- In4PN2Sb [Pm, monoclinic]: SevenNet-0 (machine-learned potential) (remark: doubtful: it relaxed to a cell whose proportions differ from the given one's by over 8%) average volume per atom 22.3 Å³ per atom
- GaNbO4 [C2/m]: optPBE-vdW ΔEf -2.55 eV per atom
- Cd2Zn3S2Te3 [R3m, rhombohedral], under biaxial strain of +0.8% in the (0001) plane: Stillinger-Weber (force field) (remark: without LO-TO splitting) ω_max(Γ) 414 1/cm
- Al3B2As5 [Imm2, orthorhombic], under biaxial strain of +1.5% in the (100) plane: GGA-PBEsol strain energy 5.637 meV per atom, mean biaxial stress (tension positive) 3.145 GPa
- AgNi5 [Cmmm, orthorhombic]: EAM (force field) highest zone-center phonon frequency of the computed cell 285.5 1/cm
- ordered Ge0.125Si0.875 [Cm, monoclinic], (001)-plane biaxial strain: -2.4%, cell clamped out of plane: GFN1-xTB (tight binding) (remark: without LO-TO splitting) ω_max(Γ) 485 1/cm
- ZnCd2HgS4 [P-42m, tetragonal]: PET-OMat-S (machine-learned potential) ΔEf -0.55 eV per atom
- TiPdNi2Ge2 [P4mm, tetragonal]: GGA-PBEsol C33 265.1 GPa, C44 33.75 GPa, Poisson's ratio (Voigt–Reuss–Hill average) 0.387, vL (polycrystal) 5.144 km/s, polycrystalline shear wave velocity 2.209 km/s, ΘD (elastic) 311.4 K
- Pb2Zn2Se3Te [Pm, monoclinic]: GGA-PBEsol ΔEf -0.46 eV per atom
- NaIn2I3 [Immm, orthorhombic], under biaxial strain of -1.5% in the (010) plane: r²SCAN strain energy 2.453 meV per atom, mean biaxial stress (tension positive) -0.689 GPa
- LiTaOsGe [F-43m, cubic]: WC hole eff. mass (directional harmonic avg.) 0.481 m0
- InGa2AsSb2 [Cm, monoclinic]: PET-MAD-S 1.6 (machine-learned potential) (remark: without LO-TO splitting) ω_max(Γ) 243 1/cm